Q: What does HSE06+D3(BJ)//r2SCAN+rVV10 give for Sb_6 cluster on α-cristobalite SiO2(101) with 4.9 single silanols per nm² (unreacted with the surface) (remark: the same calculation in r2SCAN+rVV10 missed its lab check; the flat form isn't level)?
A: The energy of the heaped or upright form less the flat-lying form is -2.06 eV.

Q: What does PBEsol give for Mo_2 cluster on TiN(111) with F at 100% of the next-layer N sites (unreacted with the surface) (remark: the same calculation in r2SCAN+rVV10 missed its lab check; rests on an intact structure that is metastable against reacting with the surface; an idealized termination)?
A: The energy of the heaped or upright form less the flat-lying form is 0.01 eV.

Task: estimate the rev-vdW-DF2 result for a 4-atom Mg cluster on Si(111), with one H on each top Si atom (unreacted with the surface) (remark: the same calculation in r2SCAN+rVV10 missed its lab check; a larger cell may hold a lower, longer shape; rests on an intact structure that is metastable against reacting with the surface).
Answer: energy of the heaped or upright form less the flat-lying form -0.15 eV

Q: What does r2SCAN+rVV10 give for a 6-atom Ag cluster on bare α-Al2O3(0001) (unreacted with the surface) (remark: this method missed its lab check; the flat form isn't level)?
A: The energy of the heaped or upright form less the flat-lying form is 0.37 eV.

Q: What does HSE06+D3(BJ)//r2SCAN+rVV10 give for the clean MgO(100) surface with an adsorbed Ag_2 cluster (unreacted with the surface) (remark: the same calculation in r2SCAN+rVV10 missed its lab check)?
A: The energy of the heaped or upright form less the flat-lying form is -0.04 eV.

Task: estimate the r2SCAN+rVV10 result for cluster of 5 Al atoms on freestanding single-layer MoS2 with one S vacancy per 16 top-layer S sites (unreacted with the surface) (remark: this method missed its lab check; the flat form isn't level).
Answer: energy of the heaped or upright form less the flat-lying form -0.16 eV

Q: What does PBEsol give for a cluster of 5 aluminum atoms on the ruthenium (0001) surface with a quarter monolayer of oxygen ordered (2×2) in hcp hollow sites (unreacted with the surface) (remark: the same calculation in r2SCAN+rVV10 missed its lab check; a larger cell may hold a lower, longer shape; rests on an intact structure that is metastable against reacting with the surface)?
A: The energy of the heaped or upright form less the flat-lying form is 1.13 eV.